Within rev-vdW-DF2, SiH3SiH2 on the Si-terminated CoSi2(111) surface bearing 0.7 1,4-diisopropyl-1,4-diazabutadiene ligands per nm² (1.49 nm² cell, iPr-dad: 1,4-diisopropyl-1,4-diazabutadiene) is found to have a shortest bond from adsorbate Si to surface Co of 2.36 Å, a shortest bond from adsorbate Si to surface Si of 2.84 Å, a longest Si-H bond length within the adsorbate of 1.52 Å and a Si-Si bond length within the adsorbate of 2.38 Å.